Crystal  Symmetry  Case  Theory  Result
Na2Pt  P6_3/mmc, No. 194  -  DFT-PBE  a 4.940 angstrom; cell parameter along the c axis 6.134 angstrom; mass density 6.176 g/cm^3; average nearest-neighbor distance ⟨dNN⟩ 2.924 angstrom; d_min(Pt–first shell) 2.852 angstrom; maximum distance from Pt to its first-shell neighbors 3.238 angstrom
TaNbW2Mo2  Amm2  -  DFT-PBEsol  a 3.178 angstrom; b 4.519 angstrom; cell parameter along the c axis 13.46 angstrom; mass density 14.32 g/cm^3; average nearest-neighbor distance ⟨dNN⟩ 2.716 angstrom; d_min(Ta–first shell) 2.762 angstrom
Sn4Ge3C  P-43m, No. 215  -  DFT-PBE  a 5.934 angstrom; mass density 5.601 g/cm^3; average nearest-neighbor distance ⟨dNN⟩ 2.450 angstrom; d_min(Ge–first shell) 2.662 angstrom; maximum distance from Ge to its first-shell neighbors 2.662 angstrom
CoNi2Si6  P-3m1, No. 164  -4.5% isotropic strain within the (0001) plane  DFT-PBEsol  a 3.595 angstrom; cell parameter along the c axis 9.617 angstrom; mass density 5.320 g/cm^3; average nearest-neighbor distance ⟨dNN⟩ 2.246 angstrom; d_min(Co–first shell) 2.232 angstrom; maximum distance from Co to its first-shell neighbors 2.287 angstrom